Calculated properties

Calculations on a neutral vacancy on the Ge sublattice (VGe) (site 3 of 4) in monoclinic Y4Ge7 (P2_1) (supercell size: 44 atoms, chemical potential limit: Y-rich) with DFT (PBEsol) (remark: doubtful: a reported test of magnetic order or of stability may not show what is said of it) yield an E_form of -0.96 eV.
Calculations on monoclinic Ag3AuSb4Te4 (Cm) with hybrid DFT (HSE06) (remark: doubtful: it relaxed to a cell whose proportions differ from the given one's by over 8%) yield a calculated band gap of 0.00 eV.
With r²SCAN+D3(BJ), we obtain for Cl substituting for S (site 4 of 4) in V2TaMoS8 (P-6m2) (1 in 24) a N(E) within ~0.4 eV of E_F of 0.287 states/eV per atom, a spin polarization ratio near the Fermi energy of -35.03 %, a total magnetization of the cell of 6.487 Bohr magnetons and a largest local spin magnetic moment μ_spin of 0.979 Bohr magnetons.
Calculations on a Ti-for-La substitution (TiLa) in rhombohedral LiLa2FeO6 (R-3) (1-in-8 replacement) with r²SCAN+rVV10 (remark: not the ground state; doubtful) yield a calculated maximum bandgap in the neighbourhood of the Fermi energy of 1.056 eV.